Simulation summary

We ran r²SCAN on Ta5WCrC5 (P4/nmm) and found that its modulus of elasticity in shear is 192 GPa and its Young's modulus E is 465 GPa.
We ran r2SCAN+U on MgV<sub>2</sub>O<sub>6</sub> (Pbca, No. 61) and found that its modulus of elasticity in shear is 34 GPa and its Young's modulus E is 86 GPa.
When V<sub>9</sub>W<sub>3</sub>Au<sub>6</sub>C<sub>8</sub> (P31m, No. 157) is calculated with r²SCAN, the modulus of elasticity in shear is 96 GPa and the Young's modulus E is 251 GPa.
When Sn<sub>3</sub>SiS<sub>8</sub> (C2/m, No. 12) is calculated with r2SCAN+rVV10, the modulus of elasticity in shear is 21 GPa and the Young's modulus E is 51 GPa.
We ran r2SCAN+rVV10 on Sr<sub>2</sub>AuAs (Fm-3m, No. 225) and found that its modulus of elasticity in shear is 30 GPa and its Young's modulus E is 75 GPa.
When CaZnC<sub>4</sub> (P6/mmm, No. 191) is calculated with r2SCAN+rVV10, the modulus of elasticity in shear is 69 GPa and the Young's modulus E is 169 GPa.
When KLa<sub>2</sub>Te<sub>3</sub> (P6<sub>3</sub>/mmc, No. 194) is calculated with GGA-PBEsol, the modulus of elasticity in shear is 17 GPa and the Young's modulus E is 45 GPa.
When MoGe<sub>2</sub> (C2/m, No. 12) is calculated with LDA, the modulus of elasticity in shear is 102 GPa and the Young's modulus E is 251 GPa.
We ran r²SCAN on Sc<sub>3</sub>WRe<sub>5</sub> (R-3m, No. 166) and found that its modulus of elasticity in shear is 81 GPa and its Young's modulus E is 218 GPa.
We ran r²SCAN on Rb<sub>6</sub>Ta<sub>5</sub>V<sub>5</sub>O<sub>28</sub> (Cm, No. 8) and found that its modulus of elasticity in shear is 48 GPa and its Young's modulus E is 120 GPa.
We ran r2SCAN+rVV10 on Sc4RuCl6 (Pbam) and found that its modulus of elasticity in shear is 17 GPa and its Young's modulus E is 41 GPa.
When Zn(NH<sub>2</sub>)F (P2<sub>1</sub>2<sub>1</sub>2<sub>1</sub>, No. 19) is calculated with r2SCAN+rVV10, the modulus of elasticity in shear is 18 GPa and the Young's modulus E is 46 GPa.
We ran r²SCAN on Ni3Ta7O20 (C2/m) and found that its modulus of elasticity in shear is 96 GPa and its Young's modulus E is 248 GPa.
We ran r²SCAN on Y<sub>2</sub>AsN (Pnma, No. 62) and found that its modulus of elasticity in shear is 58 GPa and its Young's modulus E is 138 GPa.
When ScGeSb (P4/nmm, No. 129) is calculated with r²SCAN, the modulus of elasticity in shear is 57 GPa and the Young's modulus E is 138 GPa.
We ran r²SCAN on V<sub>2</sub>W<sub>10</sub>N<sub>13</sub> (I4/mmm, No. 139) and found that its modulus of elasticity in shear is 220 GPa and its Young's modulus E is 542 GPa.